DFT results

DFT-r2SCAN predicts that Na$_2$Mg$_2$NiAl$_{22}$Ti$_2$O$_{41}$ [C2/m] has a magnetic moment of 0.00 μ_B/atom.
DFT-r2SCAN gives BaTa2O6 [P-31m] a magnetic moment of 0.00 μ_B/atom.
DFT-r2SCAN predicts that YGeTe [P4/nmm] has a magnetic moment of 0.00 μ_B/atom.
DFT-r2SCAN gives BiIrMo3O12 [P21/c] a magnetic moment of 0.00 μ_B/atom.
DFT-r2SCAN predicts that YMgNi$_4$ [F$\bar{4}$3m] (remark: the magnetic order is undecided) has a magnetic moment of 0.08 μ_B/atom.
DFT-r2SCAN predicts that Ti$_2$TaW$_2$C$_5$ [P6$_3$/mmc] has a magnetic moment of 0.00 μ_B/atom.
DFT-r2SCAN gives Nb2Ni5Pd [P21/m] a magnetic moment of 0.00 μ_B/atom.
DFT-r2SCAN predicts that Ta$_2$W$_2$C$_3$ [I4/mmm] has a magnetic moment of 0.00 μ_B/atom.
DFT-r2SCAN gives Li3Ga3SiTe4S4 [P-4] a magnetic moment of 0.00 μ_B/atom.
DFT-r2SCAN gives Nb$_{10}$Zn$_2$C$_7$ [Pm] a magnetic moment of 0.00 μ_B/atom.
DFT-r2SCAN gives K$_2$Ag$_2$PdTe$_3$ [P$\bar{4}$m2] a magnetic moment of 0.00 μ_B/atom.
r2SCAN+rVV10 predicts that Zr$_2$As [P4/nmm] has a magnetic moment of 0.00 μ_B/atom.
DFT-r2SCAN gives W31N48 [C2] (remark: the magnetic order is undecided) a magnetic moment of 0.02 μ_B/atom.
r2SCAN0 gives Ba24AuZr5O36 [P-1] (remark: the magnetic order is undecided) a magnetic moment of 0.02 μ_B/atom.
DFT-r2SCAN gives Re3B [Cmcm] a magnetic moment of 0.00 μ_B/atom.
DFT-r2SCAN gives W2NiPt3 [Pma2] a magnetic moment of 0.00 μ_B/atom.